Simulation summary

rhombohedral K₂TiSi₃O₉ [R3, rhombohedral] was studied in r2SCAN, where its elastic constant (C15) equals -4.3 GPa.